DFT results

RbCeTe2 (R-3m) was studied in DFT-r2SCAN, where its theoretical E_gap equals 1.02 eV.